DFT results

With r2SCAN, we obtain for VPdAu (I4mm, no. 107) a bulk modulus of 155 GPa.